First-principles data

At the r2SCAN ΔSCF on r2SCAN+rVV10 geometries level, a surface Co atom (bonded to H and 9 Co; level with the adsorbate-free surface's top heavy atom; one of 4 alike) beside reacted CoCp2 (split into C10H8Co (on Co) and 2 × H (on Co)) on bare (0001)-oriented cobalt surface (adsorbed at a surface density of 1.19 × 10¹⁴ per cm²) (remark: its lab check passed, but had no case like this; its calibration, in a metal, may not carry over; other products may be lower; about the mean of a spin-split line) shows a core-level Co 2p3/2 binding energy (from the Fermi level, calibrated to one measured line) of 778.36 eV.